DFT results

[r2SCAN meta-GGA] tetragonal scheelite VBiO₄, (0 0 1) slab: specific surface energy = 0.43 J/m²
[r2SCAN meta-GGA] SnBaTeO₆ in P312, no. 149: E_form = -1.97 eV per atom